Relaxed structures from a DFT study of these cases:
- a 2-atom Mg cluster on bare RuO2(110)
- a single Mg adatom on bare RuO2(110)
- a 3-atom Mg cluster on bare RuO2(110)
- a 4-atom Mg cluster on bare RuO2(110)
- a 5-atom Mg cluster on bare RuO2(110)
- a 6-atom Mg cluster on bare RuO2(110)

They can include metastable forms and reference structures, such as a clean host or a free molecule. Learned potentials proposed many of the starting structures, and made any amorphous part.

A slab (Mg4O72Ru36, net moment 1.8 μB), relaxed in PBEsol with the first 36 atoms held:
112
Lattice="11.253 0 0 -4.1649 10.4539 0 0 0 27.3" pbc="T T F"
O 0 0 2
O 8.684 1.742 2
O 6.114 3.484 2
O 3.544 5.227 2
O 0.975 6.969 2
O -1.595 8.711 2
O 2.367 0.725 3.229
Ru 4.342 0.871 3.229
Ru 9.968 0.871 3.229
O 6.316 1.017 3.229
O -0.202 2.467 3.229
Ru 1.772 2.613 3.229
Ru 7.399 2.613 3.229
O 3.747 2.759 3.229
O 8.481 4.21 3.229
Ru -0.797 4.356 3.229
Ru 4.829 4.356 3.229
O 1.177 4.502 3.229
O 5.912 5.952 3.229
Ru 2.259 6.098 3.229
Ru 7.886 6.098 3.229
O -1.393 6.244 3.229
O 3.342 7.694 3.229
Ru -0.31 7.84 3.229
Ru 5.316 7.84 3.229
O 7.291 7.986 3.229
O 0.772 9.437 3.229
Ru -2.88 9.582 3.229
Ru 2.747 9.582 3.229
O 4.721 9.728 3.229
O 0 0 4.457
O 8.684 1.742 4.457
O 6.114 3.484 4.457
O 3.544 5.227 4.457
O 0.975 6.969 4.457
O -1.595 8.711 4.457
O 4.359 0.863 5.11
O 1.775 2.607 5.107
O -0.809 4.355 5.112
O 7.878 6.09 5.114
O 5.309 7.836 5.116
O 2.754 9.574 5.118
Ru 3.064 1.733 6.31
O -0.534 1.864 6.324
O 4.108 3.353 6.3
Ru 0.49 3.497 6.314
Ru 6.048 3.517 6.346
Ru -2.059 5.249 6.336
O 5.479 5.383 6.346
Ru 6.592 6.97 6.331
Ru 4.03 8.688 6.339
O 5.152 10.255 6.343
Ru 1.455 10.424 6.339
O 1.99 0.131 6.364
Ru 8.784 1.669 6.38
O 1.56 5.097 6.354
Ru 3.515 5.229 6.385
O -0.997 6.846 6.364
Ru 0.962 6.969 6.405
O 2.926 7.101 6.4
O 7.688 8.562 6.383
Ru -1.601 8.707 6.413
O 0.359 8.841 6.397
Ru -4.135 10.429 6.368
O 6.728 1.579 6.534
O 8.111 3.619 6.541
O 4.369 0.887 7.534
O 1.798 2.639 7.523
O 7.883 6.111 7.517
O -0.751 4.422 7.561
O 5.306 7.79 7.589
O 2.732 9.566 7.555
O 0.094 0.015 8.302
Ru 7.474 2.579 8.285
O 5.826 3.552 8.282
O 3.433 5.167 8.32
O 0.893 6.927 8.341
O 9.154 1.589 8.424
O -1.643 8.67 8.363
Ru 4.281 0.882 9.423
Ru 1.582 2.595 9.39
O 8.332 4.099 9.385
Ru 7.809 6.125 9.381
Ru 2.772 9.533 9.437
O 6.464 1.162 9.474
Ru -0.512 1.481 9.465
Ru -0.815 4.198 9.458
O 3.227 7.663 9.518
Ru 5.128 7.95 9.506
O 2.356 0.742 9.586
Ru 4.686 4.333 9.57
O 5.83 6.024 9.591
Ru 2.18 6.073 9.607
Ru -0.355 7.798 9.634
O 0.804 9.491 9.575
Ru -2.918 9.57 9.634
O 3.661 2.705 9.739
O 1.1 4.437 9.69
O -1.496 6.132 9.651
O 7.183 8.004 9.657
O 4.419 9.501 10.531
O 0.918 6.956 10.727
O -1.618 8.707 10.703
O -0.053 0.205 10.848
O -1.126 2.89 10.862
O 3.562 5.323 10.864
Mg 8.191 3.413 11.239
Mg 6.108 1.892 11.294
O 6.066 3.877 11.275
Mg 9.276 0.609 11.496
Mg 5.336 5.678 11.558
O 7.834 1.716 12.081

A slab (Mg4O72Ru36, net moment 3.3 μB), relaxed in PBEsol with the first 36 atoms held:
112
Lattice="11.253 0 0 -4.1649 10.4539 0 0 0 27.3" pbc="T T F"
O 0 0 2
O 8.684 1.742 2
O 6.114 3.484 2
O 3.544 5.227 2
O 0.975 6.969 2
O -1.595 8.711 2
O 2.367 0.725 3.229
Ru 4.342 0.871 3.229
Ru 9.968 0.871 3.229
O 6.316 1.017 3.229
O -0.202 2.467 3.229
Ru 1.772 2.613 3.229
Ru 7.399 2.613 3.229
O 3.747 2.759 3.229
O 8.481 4.21 3.229
Ru -0.797 4.356 3.229
Ru 4.829 4.356 3.229
O 1.177 4.502 3.229
O 5.912 5.952 3.229
Ru 2.259 6.098 3.229
Ru 7.886 6.098 3.229
O -1.393 6.244 3.229
O 3.342 7.694 3.229
Ru -0.31 7.84 3.229
Ru 5.316 7.84 3.229
O 7.291 7.986 3.229
O 0.772 9.437 3.229
Ru -2.88 9.582 3.229
Ru 2.747 9.582 3.229
O 4.721 9.728 3.229
O 0 0 4.457
O 8.684 1.742 4.457
O 6.114 3.484 4.457
O 3.544 5.227 4.457
O 0.975 6.969 4.457
O -1.595 8.711 4.457
O 4.334 0.875 5.113
O 1.771 2.612 5.114
O -0.798 4.354 5.115
O 7.885 6.096 5.114
O 5.323 7.834 5.113
O 2.746 9.581 5.106
Ru 5.624 0 6.319
Ru 3.057 1.74 6.331
Ru 0.487 3.483 6.33
Ru 9.169 5.226 6.33
Ru 6.599 6.968 6.331
Ru 4.032 8.709 6.32
O 1.972 0.135 6.386
O 6.714 1.605 6.373
Ru 8.682 1.74 6.373
O -0.598 1.878 6.373
O 4.147 3.343 6.384
Ru 6.112 3.486 6.404
O 8.08 3.624 6.373
O 1.577 5.085 6.371
Ru 3.544 5.223 6.404
O 5.51 5.365 6.386
O -0.998 6.831 6.371
Ru 0.974 6.969 6.373
O 2.943 7.103 6.375
O 7.685 8.574 6.384
Ru -1.599 8.71 6.404
O 0.371 8.847 6.375
O 5.121 10.316 6.373
Ru -4.163 10.452 6.404
O 4.343 0.869 7.543
O 5.314 7.841 7.543
O 2.746 9.581 7.51
O 1.767 2.615 7.555
O -0.798 4.354 7.554
O 7.89 6.093 7.555
O 8.708 1.778 8.276
O 0.946 6.927 8.276
O 6.102 3.509 8.353
O 3.554 5.196 8.353
O -1.627 8.709 8.353
O -4.137 10.451 8.353
Ru 1.753 2.622 9.43
Ru -0.799 4.353 9.435
Ru 7.901 6.083 9.43
Ru 2.745 9.579 9.398
Ru 4.272 0.914 9.456
Ru 9.978 0.904 9.501
O 6.294 1.013 9.467
Ru 7.426 2.634 9.502
Ru 2.229 6.07 9.501
O 3.36 7.692 9.466
Ru -0.324 7.801 9.501
Ru 5.382 7.792 9.457
O 0.764 9.453 9.466
O 4.725 9.706 9.467
O 2.333 0.755 9.627
O -0.21 2.491 9.583
O 3.702 2.774 9.627
O 8.506 4.211 9.583
Ru 4.827 4.352 9.635
O 1.148 4.494 9.583
O 5.952 5.931 9.627
O -1.389 6.214 9.584
O 7.321 7.95 9.628
Ru -2.882 9.58 9.635
O 6.074 3.279 10.803
O 3.58 5.425 10.802
O -1.424 8.818 10.802
O 6.913 10.341 10.803
O 8.485 1.448 10.945
O 1.169 7.255 10.943
Mg 6.47 1.401 11.495
Mg 3.184 7.304 11.494
Mg 0.469 9.145 11.494
Mg 5.021 10.013 11.495

A slab (Mg4O72Ru36, net moment 2.4 μB), relaxed in PBEsol with the first 36 atoms held:
112
Lattice="11.253 0 0 -4.1649 10.4539 0 0 0 27.3" pbc="T T F"
O 0 0 2
O 8.684 1.742 2
O 6.114 3.484 2
O 3.544 5.227 2
O 0.975 6.969 2
O -1.595 8.711 2
O 2.367 0.725 3.229
Ru 4.342 0.871 3.229
Ru 9.968 0.871 3.229
O 6.316 1.017 3.229
O -0.202 2.467 3.229
Ru 1.772 2.613 3.229
Ru 7.399 2.613 3.229
O 3.747 2.759 3.229
O 8.481 4.21 3.229
Ru -0.797 4.356 3.229
Ru 4.829 4.356 3.229
O 1.177 4.502 3.229
O 5.912 5.952 3.229
Ru 2.259 6.098 3.229
Ru 7.886 6.098 3.229
O -1.393 6.244 3.229
O 3.342 7.694 3.229
Ru -0.31 7.84 3.229
Ru 5.316 7.84 3.229
O 7.291 7.986 3.229
O 0.772 9.437 3.229
Ru -2.88 9.582 3.229
Ru 2.747 9.582 3.229
O 4.721 9.728 3.229
O 0 0 4.457
O 8.684 1.742 4.457
O 6.114 3.484 4.457
O 3.544 5.227 4.457
O 0.975 6.969 4.457
O -1.595 8.711 4.457
O 4.359 0.864 5.109
O 1.773 2.605 5.106
O -0.812 4.351 5.111
O 7.875 6.091 5.113
O 5.309 7.837 5.115
O 2.755 9.575 5.117
Ru 3.062 1.734 6.309
O -0.536 1.863 6.325
O 4.107 3.354 6.302
Ru 0.488 3.497 6.314
Ru 6.047 3.516 6.349
Ru -2.06 5.249 6.333
O 5.477 5.382 6.347
Ru 6.592 6.97 6.329
Ru 4.031 8.69 6.336
O 5.153 10.256 6.34
Ru 1.454 10.425 6.339
O 1.988 0.13 6.363
Ru 8.782 1.67 6.382
O 1.559 5.097 6.353
Ru 3.515 5.229 6.389
O -0.999 6.846 6.36
Ru 0.96 6.969 6.405
O 2.925 7.101 6.4
O 7.688 8.563 6.384
Ru -1.601 8.707 6.415
O 0.36 8.841 6.391
Ru -4.136 10.43 6.371
O 6.727 1.58 6.534
O 8.11 3.619 6.541
O 4.366 0.882 7.532
O 1.795 2.639 7.521
O 7.883 6.111 7.513
O -0.753 4.422 7.56
O 5.307 7.788 7.586
O 2.73 9.568 7.552
O 0.098 0.02 8.302
Ru 7.471 2.582 8.281
O 5.824 3.555 8.281
O 3.43 5.172 8.322
O 0.894 6.934 8.337
O 9.145 1.58 8.425
O -1.644 8.667 8.361
Ru 4.275 0.888 9.42
Ru 1.573 2.6 9.389
O 8.33 4.101 9.386
Ru 7.808 6.124 9.375
Ru 2.768 9.536 9.432
O 6.454 1.163 9.474
Ru -0.513 1.486 9.459
Ru -0.817 4.202 9.46
O 3.225 7.667 9.516
Ru 5.127 7.953 9.502
O 2.348 0.744 9.575
Ru 4.688 4.335 9.568
O 5.83 6.027 9.586
O -1.5 6.134 9.642
Ru 2.177 6.081 9.601
Ru -0.356 7.802 9.636
O 7.183 8.008 9.643
O 0.805 9.496 9.566
Ru -2.915 9.566 9.626
O 3.657 2.707 9.731
O 1.098 4.445 9.685
O 4.417 9.508 10.529
O 0.916 6.962 10.728
O -1.612 8.709 10.71
O -0.059 0.207 10.834
O -1.127 2.892 10.863
O 3.561 5.324 10.85
Mg 8.193 3.42 11.239
Mg 6.105 1.906 11.288
O 6.066 3.89 11.277
Mg 9.271 0.62 11.487
Mg 5.329 5.695 11.548
O 7.83 1.723 12.078

A slab (Mg4O72Ru36, net moment 6.5 μB), relaxed in r2SCAN+rVV10 with the first 36 atoms held:
112
Lattice="11.253 0 0 -4.1649 10.4539 0 0 0 27.3" pbc="T T F"
O 0 0 2
O 8.684 1.742 2
O 6.114 3.484 2
O 3.544 5.227 2
O 0.975 6.969 2
O -1.595 8.711 2
O 2.367 0.725 3.229
Ru 4.342 0.871 3.229
Ru 9.968 0.871 3.229
O 6.316 1.017 3.229
O -0.202 2.467 3.229
Ru 1.772 2.613 3.229
Ru 7.399 2.613 3.229
O 3.747 2.759 3.229
O 8.481 4.21 3.229
Ru -0.797 4.356 3.229
Ru 4.829 4.356 3.229
O 1.177 4.502 3.229
O 5.912 5.952 3.229
Ru 2.259 6.098 3.229
Ru 7.886 6.098 3.229
O -1.393 6.244 3.229
O 3.342 7.694 3.229
Ru -0.31 7.84 3.229
Ru 5.316 7.84 3.229
O 7.291 7.986 3.229
O 0.772 9.437 3.229
Ru -2.88 9.582 3.229
Ru 2.747 9.582 3.229
O 4.721 9.728 3.229
O 0 0 4.457
O 8.684 1.742 4.457
O 6.114 3.484 4.457
O 3.544 5.227 4.457
O 0.975 6.969 4.457
O -1.595 8.711 4.457
O 4.337 0.875 5.106
O 1.774 2.612 5.105
O -0.797 4.356 5.104
O 7.884 6.099 5.105
O 5.321 7.837 5.106
O 2.747 9.583 5.101
Ru 5.625 0.001 6.334
Ru 3.06 1.741 6.338
Ru 0.489 3.484 6.333
Ru -2.083 5.228 6.333
Ru 6.599 6.971 6.339
Ru 4.034 8.71 6.334
Ru 0.003 -0.001 6.423
O 1.978 0.145 6.394
O 6.708 1.598 6.381
Ru 8.684 1.742 6.394
O -0.591 1.887 6.38
O 4.141 3.336 6.395
Ru 6.112 3.487 6.423
O 8.086 3.633 6.38
O 1.573 5.078 6.381
Ru 3.546 5.225 6.423
O 5.517 5.375 6.394
O -1.003 6.825 6.381
Ru 0.975 6.97 6.394
O 2.95 7.113 6.381
O 7.681 8.566 6.395
Ru -1.598 8.712 6.423
O 0.377 8.858 6.381
O 5.116 10.307 6.381
O 4.346 0.869 7.576
O 1.767 2.617 7.581
O -0.797 4.356 7.577
O 7.892 6.094 7.581
O 5.313 7.843 7.576
O 2.747 9.583 7.55
O 8.702 1.769 8.3
O 0.957 6.942 8.3
O 0.021 0.007 8.376
O 6.113 3.507 8.376
O 3.546 5.205 8.376
O -1.616 8.705 8.376
Ru 1.761 2.622 9.438
Ru -0.797 4.356 9.437
Ru 7.898 6.09 9.438
Ru 2.747 9.582 9.428
Ru 4.273 0.918 9.464
Ru 9.99 0.905 9.545
O 6.295 1.019 9.545
Ru 7.423 2.646 9.545
Ru 2.236 6.066 9.545
O 3.364 7.692 9.546
Ru -0.331 7.807 9.545
Ru 5.386 7.793 9.464
O 0.762 9.456 9.545
O 4.731 9.709 9.546
O -0.207 2.491 9.634
O 8.505 4.214 9.634
O 1.154 4.497 9.634
O -1.388 6.221 9.634
O 2.325 0.75 9.678
O 3.708 2.79 9.678
Ru 4.829 4.356 9.693
O 5.951 5.922 9.679
O 7.334 7.962 9.678
Ru -2.88 9.583 9.693
O 6.092 3.279 10.9
O 3.567 5.433 10.9
O -1.412 8.809 10.9
O 6.906 10.357 10.9
O 8.495 1.464 11.014
O 1.163 7.247 11.012
Mg 6.53 1.448 11.576
Mg 3.127 7.263 11.577
Mg 0.451 9.079 11.576
Mg 5.043 10.087 11.577

A slab (Mg4O72Ru36, net moment 5 μB), relaxed in RPBE with the first 36 atoms held:
112
Lattice="11.253 0 0 -4.1649 10.4539 0 0 0 27.3" pbc="T T F"
O 0 0 2
O 8.684 1.742 2
O 6.114 3.484 2
O 3.544 5.227 2
O 0.975 6.969 2
O -1.595 8.711 2
O 2.367 0.725 3.229
Ru 4.342 0.871 3.229
Ru 9.968 0.871 3.229
O 6.316 1.017 3.229
O -0.202 2.467 3.229
Ru 1.772 2.613 3.229
Ru 7.399 2.613 3.229
O 3.747 2.759 3.229
O 8.481 4.21 3.229
Ru -0.797 4.356 3.229
Ru 4.829 4.356 3.229
O 1.177 4.502 3.229
O 5.912 5.952 3.229
Ru 2.259 6.098 3.229
Ru 7.886 6.098 3.229
O -1.393 6.244 3.229
O 3.342 7.694 3.229
Ru -0.31 7.84 3.229
Ru 5.316 7.84 3.229
O 7.291 7.986 3.229
O 0.772 9.437 3.229
Ru -2.88 9.582 3.229
Ru 2.747 9.582 3.229
O 4.721 9.728 3.229
O 0 0 4.457
O 8.684 1.742 4.457
O 6.114 3.484 4.457
O 3.544 5.227 4.457
O 0.975 6.969 4.457
O -1.595 8.711 4.457
O 4.334 0.876 5.15
O 5.325 7.835 5.15
O 2.747 9.582 5.144
O 1.772 2.614 5.152
O -0.797 4.356 5.153
O 7.887 6.097 5.152
Ru 5.622 0.003 6.395
O 6.711 1.603 6.438
Ru 3.057 1.742 6.409
Ru 8.683 1.741 6.438
O -0.596 1.882 6.438
Ru 0.488 3.484 6.407
O 8.083 3.627 6.438
O 1.575 5.083 6.438
Ru -2.083 5.227 6.407
O -0.999 6.829 6.438
Ru 0.975 6.97 6.438
Ru 6.601 6.969 6.409
O 2.947 7.107 6.438
Ru 4.036 8.708 6.395
O 0.373 8.853 6.438
O 5.12 10.312 6.438
Ru 0.002 0 6.477
O 1.972 0.139 6.458
O 4.145 3.343 6.458
Ru 6.114 3.486 6.477
Ru 3.544 5.225 6.477
O 5.513 5.368 6.458
O 7.686 8.572 6.458
Ru -1.596 8.711 6.477
O 2.746 9.582 7.627
O 4.339 0.873 7.665
O 1.766 2.617 7.679
O -0.798 4.355 7.681
O 7.892 6.093 7.679
O 5.319 7.838 7.665
O 8.704 1.772 8.383
O 0.954 6.938 8.383
O 0.017 0.006 8.476
O 6.113 3.502 8.476
O 3.544 5.208 8.476
O -1.612 8.704 8.476
Ru 2.746 9.582 9.542
Ru 4.282 0.91 9.617
Ru 1.756 2.623 9.584
Ru -0.798 4.355 9.592
Ru 7.901 6.087 9.584
Ru 5.375 7.799 9.617
Ru 9.967 0.906 9.675
O 6.3 1.012 9.652
Ru 7.432 2.625 9.675
Ru 2.225 6.085 9.675
O 3.358 7.698 9.652
Ru -0.31 7.803 9.675
O 0.77 9.453 9.652
O 4.722 9.711 9.652
O 2.334 0.752 9.799
O -0.212 2.491 9.768
O 3.709 2.779 9.799
O 8.507 4.21 9.768
Ru 4.829 4.355 9.809
O 1.15 4.5 9.768
O 5.949 5.931 9.8
O -1.384 6.218 9.768
O 7.323 7.958 9.8
Ru -2.88 9.582 9.808
O 6.09 3.292 11.027
O 3.567 5.418 11.026
O -1.426 8.803 11.026
O 6.918 10.361 11.026
O 8.479 1.441 11.245
O 1.178 7.269 11.246
Mg 6.472 1.423 11.762
Mg 3.186 7.286 11.762
Mg 0.451 9.141 11.762
Mg 5.041 10.023 11.762

A slab (Mg5O72Ru36, net moment 2.3 μB), relaxed in PBEsol with the first 36 atoms held:
113
Lattice="11.253 0 0 -4.1649 10.4539 0 0 0 27.3" pbc="T T F"
O 0 0 2
O 8.684 1.742 2
O 6.114 3.484 2
O 3.544 5.227 2
O 0.975 6.969 2
O -1.595 8.711 2
O 2.367 0.725 3.229
Ru 4.342 0.871 3.229
Ru 9.968 0.871 3.229
O 6.316 1.017 3.229
O -0.202 2.467 3.229
Ru 1.772 2.613 3.229
Ru 7.399 2.613 3.229
O 3.747 2.759 3.229
O 8.481 4.21 3.229
Ru -0.797 4.356 3.229
Ru 4.829 4.356 3.229
O 1.177 4.502 3.229
O 5.912 5.952 3.229
Ru 2.259 6.098 3.229
Ru 7.886 6.098 3.229
O -1.393 6.244 3.229
O 3.342 7.694 3.229
Ru -0.31 7.84 3.229
Ru 5.316 7.84 3.229
O 7.291 7.986 3.229
O 0.772 9.437 3.229
Ru -2.88 9.582 3.229
Ru 2.747 9.582 3.229
O 4.721 9.728 3.229
O 0 0 4.457
O 8.684 1.742 4.457
O 6.114 3.484 4.457
O 3.544 5.227 4.457
O 0.975 6.969 4.457
O -1.595 8.711 4.457
O 4.342 0.871 5.112
O 1.771 2.619 5.117
O -0.795 4.361 5.119
O 7.895 6.096 5.116
O 5.321 7.842 5.109
O 2.742 9.588 5.111
Ru 5.63 -0.001 6.328
Ru 3.058 1.745 6.333
Ru 0.485 3.486 6.338
Ru -2.082 5.229 6.345
Ru 6.605 6.969 6.326
Ru 4.029 8.711 6.321
Ru 0.002 0.001 6.37
O 1.973 0.136 6.375
O 6.716 1.604 6.388
Ru 8.682 1.747 6.402
O -0.604 1.884 6.374
O 4.148 3.348 6.369
Ru 6.114 3.487 6.395
O 8.086 3.626 6.384
O 1.57 5.09 6.372
Ru 3.542 5.226 6.352
O 5.513 5.365 6.362
O -0.996 6.832 6.394
Ru 0.972 6.968 6.403
O 2.94 7.104 6.364
O 7.694 8.575 6.382
Ru -1.588 8.709 6.404
O 0.379 8.849 6.381
O 5.12 10.32 6.376
O 4.34 0.874 7.55
O 5.305 7.834 7.516
O 2.748 9.577 7.54
O 1.787 2.621 7.559
O -0.787 4.371 7.573
O 7.878 6.096 7.559
O 0.029 0.046 8.277
O 6.148 3.485 8.344
O 3.515 5.189 8.256
O 8.679 1.787 8.357
O 0.962 6.958 8.356
O -1.549 8.705 8.364
Ru 4.338 0.868 9.428
Ru 1.762 2.596 9.44
Ru 5.324 7.866 9.415
O 2.372 0.753 9.548
Ru 9.998 0.902 9.499
Ru -0.784 4.329 9.458
Ru 4.776 4.316 9.453
O 5.886 5.966 9.54
Ru 2.332 6.122 9.474
Ru 7.931 6.064 9.478
O 3.353 7.766 9.461
O 7.298 7.98 9.476
Ru -2.869 9.618 9.501
Ru 2.681 9.673 9.464
O 4.703 9.751 9.461
O 6.279 1.069 9.65
O -0.178 2.47 9.623
Ru 7.403 2.641 9.635
O 3.721 2.729 9.56
O 8.532 4.216 9.617
O -1.378 6.207 9.637
Ru -0.318 7.822 9.641
O 0.743 9.443 9.672
O 1.229 4.481 9.96
O 8.659 1.583 10.8
O 6.12 3.689 10.821
O -1.773 8.609 10.809
O 1.173 7.002 11.005
O 6.901 10.185 10.951
O 3.578 5.687 11.533
Mg 3.061 7.695 11.504
Mg 7.574 8.308 11.506
Mg 4.883 10.17 11.507
Mg 5.614 5.516 11.553
Mg 1.673 5.239 11.73

A slab (Mg5O72Ru36, net moment 2.1 μB), relaxed in PBEsol with the first 36 atoms held:
113
Lattice="11.253 0 0 -4.1649 10.4539 0 0 0 27.3" pbc="T T F"
O 0 0 2
O 8.684 1.742 2
O 6.114 3.484 2
O 3.544 5.227 2
O 0.975 6.969 2
O -1.595 8.711 2
O 2.367 0.725 3.229
Ru 4.342 0.871 3.229
Ru 9.968 0.871 3.229
O 6.316 1.017 3.229
O -0.202 2.467 3.229
Ru 1.772 2.613 3.229
Ru 7.399 2.613 3.229
O 3.747 2.759 3.229
O 8.481 4.21 3.229
Ru -0.797 4.356 3.229
Ru 4.829 4.356 3.229
O 1.177 4.502 3.229
O 5.912 5.952 3.229
Ru 2.259 6.098 3.229
Ru 7.886 6.098 3.229
O -1.393 6.244 3.229
O 3.342 7.694 3.229
Ru -0.31 7.84 3.229
Ru 5.316 7.84 3.229
O 7.291 7.986 3.229
O 0.772 9.437 3.229
Ru -2.88 9.582 3.229
Ru 2.747 9.582 3.229
O 4.721 9.728 3.229
O 0 0 4.457
O 8.684 1.742 4.457
O 6.114 3.484 4.457
O 3.544 5.227 4.457
O 0.975 6.969 4.457
O -1.595 8.711 4.457
O 4.342 0.879 5.111
O 1.776 2.626 5.116
O -0.787 4.363 5.116
O 7.898 6.099 5.111
O 5.322 7.846 5.107
O 2.74 9.588 5.106
Ru 5.63 0.002 6.321
Ru 3.059 1.749 6.333
Ru 0.491 3.489 6.335
Ru -2.076 5.231 6.338
Ru 6.606 6.971 6.312
Ru 4.024 8.718 6.316
Ru 0.005 0.002 6.371
O 1.974 0.141 6.369
O 6.724 1.604 6.385
Ru 8.69 1.748 6.401
O -0.596 1.886 6.37
O 4.153 3.351 6.383
Ru 6.123 3.486 6.392
O 8.09 3.626 6.376
O 1.573 5.098 6.387
Ru 3.545 5.231 6.373
O 5.518 5.366 6.358
O -0.99 6.838 6.402
Ru 0.975 6.977 6.408
O 2.941 7.109 6.368
O 7.696 8.575 6.379
Ru -1.588 8.715 6.401
O 0.378 8.855 6.369
O 5.122 10.323 6.377
O 4.335 0.867 7.547
O 7.886 6.094 7.537
O 5.305 7.84 7.503
O 2.729 9.574 7.526
O 1.791 2.621 7.559
O -0.786 4.368 7.564
O 0.048 0.056 8.28
O 6.155 3.476 8.329
O 3.53 5.228 8.292
O 8.71 1.79 8.357
O 0.977 7.01 8.375
O -1.543 8.734 8.367
Ru 4.362 0.874 9.423
Ru 1.784 2.616 9.442
Ru -0.753 4.334 9.445
Ru 7.93 6.061 9.445
Ru 5.333 7.855 9.404
O 7.31 7.979 9.442
O 4.746 9.75 9.447
Ru 10.025 0.902 9.518
O 3.748 2.716 9.533
Ru 4.811 4.295 9.491
O 5.902 5.951 9.486
Ru 2.359 6.206 9.488
O 3.396 7.792 9.503
Ru -2.868 9.629 9.514
Ru 2.768 9.682 9.479
O 2.385 0.762 9.575
O 6.305 1.072 9.614
Ru 7.426 2.64 9.621
O 8.552 4.216 9.597
O -1.394 6.195 9.561
Ru -0.372 7.794 9.629
O -0.153 2.478 9.658
O 1.245 4.524 9.891
O 0.738 9.448 9.901
O 8.677 1.585 10.801
O 6.159 3.696 10.807
O -1.804 8.581 10.835
O 3.699 5.303 11.013
O 6.869 10.177 10.965
O 1.057 6.91 11.075
Mg 5.685 5.59 11.507
Mg 7.527 8.28 11.5
Mg 4.783 10.153 11.493
Mg 1.683 8.661 11.557
Mg 1.854 5.208 11.672

A slab (Mg5O72Ru36, net moment 2.5 μB), relaxed in PBEsol with the first 36 atoms held:
113
Lattice="11.253 0 0 -4.1649 10.4539 0 0 0 27.3" pbc="T T F"
O 0 0 2
O 8.684 1.742 2
O 6.114 3.484 2
O 3.544 5.227 2
O 0.975 6.969 2
O -1.595 8.711 2
O 2.367 0.725 3.229
Ru 4.342 0.871 3.229
Ru 9.968 0.871 3.229
O 6.316 1.017 3.229
O -0.202 2.467 3.229
Ru 1.772 2.613 3.229
Ru 7.399 2.613 3.229
O 3.747 2.759 3.229
O 8.481 4.21 3.229
Ru -0.797 4.356 3.229
Ru 4.829 4.356 3.229
O 1.177 4.502 3.229
O 5.912 5.952 3.229
Ru 2.259 6.098 3.229
Ru 7.886 6.098 3.229
O -1.393 6.244 3.229
O 3.342 7.694 3.229
Ru -0.31 7.84 3.229
Ru 5.316 7.84 3.229
O 7.291 7.986 3.229
O 0.772 9.437 3.229
Ru -2.88 9.582 3.229
Ru 2.747 9.582 3.229
O 4.721 9.728 3.229
O 0 0 4.457
O 8.684 1.742 4.457
O 6.114 3.484 4.457
O 3.544 5.227 4.457
O 0.975 6.969 4.457
O -1.595 8.711 4.457
O 4.342 0.871 5.114
O 1.772 2.613 5.115
O -0.798 4.356 5.114
O 7.889 6.096 5.113
O 5.316 7.84 5.112
O 2.744 9.584 5.113
Ru 5.622 0.003 6.33
Ru 3.057 1.742 6.333
Ru 0.488 3.484 6.334
Ru -2.078 5.223 6.329
Ru 6.602 6.968 6.323
Ru 4.03 8.712 6.323
Ru 0.001 0.001 6.373
O 1.969 0.135 6.382
O 6.711 1.605 6.383
Ru 8.681 1.742 6.399
O -0.603 1.879 6.382
O 4.147 3.348 6.382
Ru 6.117 3.485 6.399
O 8.087 3.621 6.383
O 1.576 5.091 6.382
Ru 3.544 5.225 6.372
O 5.516 5.363 6.37
O -0.992 6.828 6.383
Ru 0.974 6.971 6.399
O 2.942 7.109 6.37
O 7.691 8.572 6.37
Ru -1.594 8.709 6.399
O 0.371 8.852 6.383
O 5.117 10.317 6.37
O 1.772 2.613 7.538
O 7.883 6.1 7.546
O 5.316 7.84 7.545
O 2.75 9.58 7.545
O 4.338 0.873 7.555
O -0.793 4.353 7.555
O 8.659 1.743 8.346
O 6.138 3.484 8.346
O 3.56 5.249 8.281
O 0.965 6.991 8.346
O -1.585 8.689 8.346
O 7.073 10.431 8.281
Ru 1.772 2.613 9.437
Ru 7.872 6.107 9.418
Ru 5.316 7.84 9.422
Ru 2.761 9.573 9.418
Ru 4.409 0.825 9.458
Ru 9.955 0.835 9.501
Ru -0.865 4.401 9.458
Ru 4.842 4.391 9.501
Ru 2.288 6.123 9.501
Ru -2.908 9.557 9.501
O 2.396 0.728 9.556
O 6.351 0.987 9.613
O -0.21 2.495 9.556
Ru 7.399 2.613 9.618
O 3.755 2.731 9.556
O 8.447 4.239 9.613
O 1.148 4.498 9.556
O 5.91 5.981 9.566
O -1.433 6.265 9.612
O 3.37 7.704 9.566
Ru -0.31 7.84 9.618
O 7.263 7.976 9.566
O 0.812 9.415 9.613
O 4.722 9.699 9.566
O 8.818 1.827 10.802
O 5.979 3.399 10.802
O 0.945 6.813 10.802
O -1.566 8.868 10.802
O 0.157 0.231 10.92
O 3.388 4.996 10.92
Mg 2.16 0.201 11.582
Mg -0.612 2.081 11.582
Mg 4.157 3.145 11.582
Mg 1.384 5.026 11.582
Mg 1.772 2.613 13.311
